As measured, unstrained BeTe (F-43m) has a density of 5.09 g/cm³. As measured, unstrained BeTe (zincblende, F-43m) has a = 5.59 Å. DFT-r2SCAN predicts that B3 BeTe (+1.5% (111) biaxial strain) has a lattice constant a of 5.709 Å, a ρ of 4.878 g/cm3, an average nearest-neighbor distance of 2.452 Å, a shortest Te nearest-neighbour distance of 2.452 Å, a first-shell Te bond distance (max.) of 2.479 Å and a (111) out-of-plane strain of -0.572 %.
DFT-r2SCAN gives ordered Zr0.75Ti0.25O2 (P-43m) a lattice constant a of 5.078 Å, a ρ of 5.702 g/cm3, an average nearest-neighbor distance of 2.000 Å, a shortest O nearest-neighbour distance of 1.857 Å and a first-shell O bond distance (max.) of 2.102 Å.